Computed values

crystal & case & theory & remark & isotropic hyperfine interaction with the ²⁹Si nucleus [MHz] & silicon-29 dipolar hyperfine coupling constant (A∥ − A_iso)/2 [MHz] \\
\hline
4H-silicon carbide & Ta substituting for Si, 4H polytype, charge 0, spin 1/2, on the quasi-cubic site of Si, about C1 symmetry, nucleus: Si with 4 C at 1.86 to 1.91 Å, 3.04 Å from the atom with the most spin & DD-PBE0 on HSE06 geometries & not fully relaxed; the isotropic part lacks core polarization & -76.6 & -1.71 \\
silicon-I & complex of Te on a lattice site and an interstitial F atom, charge 0, spin 1/2, about C3v symmetry, nucleus: Si with 4 Si at 2.35 to 2.36 Å, 5.78 Å from the atom with the most spin, mean of 3 alike & r2SCAN on HSE06 geometries & the cell is far too small for this state; sensitive to the k-mesh; rough, as it's sensitive to the k-mesh; the isotropic part lacks core polarization & -23.0 & -0.35 \\